According to GGA-PBEsol, perovskite BaTiO3 with 7 Ca for Ba in 8 formula units (one quasi-random cell, stress-free, space group Pm, pseudocubic axes a ≤ b ≤ c) (remark: not checked against measurements; the cell is polar, so this may be a frozen ferroelectric's response; includes local shifts around the defects) has an ionic polarisation using formal charges of 33.3 μC cm⁻². At the harmonic transition-state theory on optB88-vdW//rev-vdW-DF2 level, SiH3* dissociation to SiH2* + H* at the (111) surface of rhodium (remark: the same calculation in rev-vdW-DF2 missed its lab check on barriers; a bond is so stretched that an adsorbate may be little more than its pieces; no saddle, as the path falls straight to the products; a reactant or product has no intact minimum; further bonds break past the saddle) shows a log10 of the reverse reaction rate per site in s⁻¹ at unit coverages and 300 °C of 6.5.